DFT results

Task: estimate the PBEsol result for Al8SrBa (Cmmm) (+1.6% uniaxial strain along [100]).
Answer: volume 22.5 Å³/atom

Task: estimate the PBE0@PBE result for sinoite (disilicon dinitride oxide) (+2% uniaxial strain along [100], other dimensions held).
Answer: calculated band gap 7.11 eV